First-principles data

With r2SCAN, we obtain for Rb2Cr2O7 in P21/c an average Bader charge of Rb of 0.91 e, an average Bader charge of Cr of 2.17 e and an average Bader charge of O of -0.88 e.